Simulation summary

Calculations on Hf₂Co₆B in Fm-3m (+1.5% biaxial strain in the (001) plane) with r2SCAN-L yield a net magnetic moment μ of 0.31 μB/atom.
In the lab, CdIn2S4 (Fd-3m) shows a smallest direct gap of 2.5 eV (300 K, reflectivity). With CAM-B3LYP, we obtain for CdIn2S4 in R3m a theoretical minimum vertical band gap of 3.195 eV.
Calculations on LaNiSnSi in Cmcm with r²SCAN yield a volume of 20.8 Å³ per atom.
With r²SCAN, we obtain for CoPd₄Ni₂Cu in P4mm (+1% biaxial strain in the (001) plane) a DOS near EF (about ±0.2 eV) of 0.964 states/eV per atom, a spin polarisation near the Fermi level of -68.44 %, a largest atomic spin magnetic moment of 2.220 μ_B, a strain energy per atom of 1.054 meV atom⁻¹ and an avg. in-plane stress (+ = tension) of 1.281 GPa.
Calculations on ordered Sn₀.₅Ge₁.₅Pb₃ in I-4m2 (-1.5% biaxial strain in the (001) plane) with v2-sregTM yield a DOS near EF (about ±0.2 eV) of 0.185 states/eV per atom.
Calculations on ordered ZnSe₀.₁₂₅Te₀.₈₇₅ in Pmm2 (+3.6% shear strain between [100] and [001]) with TPSSh yield a strong-absorption onset (α = 10 μm⁻¹) of 3.038 eV, a R(589 nm) of 25.56 %, an index of refraction at 589 nm of 3.043, an extinction coefficient at 589 nm of 0.068 and an index of refraction at 193 nm of 1.824.
Calculations on In₆N₅As in P31m (-1.6% uniaxial strain along [11-20]) with r²SCAN yield an a of 6.361 Å, a c lattice constant of 5.956 Å, a density of 6.712 g cm⁻³, an average nearest-neighbour interatomic distance of 2.196 Å, a shortest center-to-vertex distance in the As coordination polyhedron of 2.557 Å and a distance from arsenic to the furthest atom in its first coordination sphere of 2.605 Å.
With SevenNet-l3i5 (machine-learned potential), we obtain for ordered Hf₁.₅Zr₀.₅C in Pm (+2% uniaxial strain along [010], other dimensions held) a strain energy per atom of 4.789 meV atom⁻¹ and a uniaxial stress σ (positive in tension) of 4.433 GPa.
Calculations on In2TeSe in P63mc with r2SCAN+D3(BJ) yield a softest optical mode frequency at q = 0 (negative if unstable) of 16.12 cm^-1.
With vdW-DF3-opt1, we obtain for Zr2FeSi3 in P63/mmc a theoretical electronic band gap of 0.00 eV.
Calculations on CH4N2S in Pmc21 with G0W0+BSE yield an EB of the lowest-lying direct exciton of 1.660 eV, an E_opt (first bright exciton) of 5.402 eV and a refractive index n at 589 nm with electron-hole interaction of 1.757.
Calculations on SrCaIn2Al2Te8 in P422 with PBEsol yield a theoretical electronic band gap of 0.52 eV.
Calculations on In₂Al₄N₃Sb₃ in Cm with optPBE-vdW (remark: doubtful: it includes the strain energy of another functional's geometry) yield a formation energy per atom of -0.40 eV per atom.
Calculations on TaAg₈ in I4/mmm (-1.6% biaxial strain in the (001) plane) with PET-OMat-S (machine-learned potential) yield a strain energy per atom of 0.856 meV atom⁻¹ and an avg. in-plane stress (+ = tension) of -0.963 GPa.
Calculations on Pb2Hg3SnS6 in P3m1 with TM yield a theoretical electronic band gap of 0.00 eV.
With r²SCAN, we obtain for Sc₂InB₂N₅ in R3m (at 1.5 GPa) an a of 2.843 Å, a c lattice constant of 49.82 Å, a density of 4.235 g cm⁻³ and an average nearest-neighbour interatomic distance of 1.938 Å.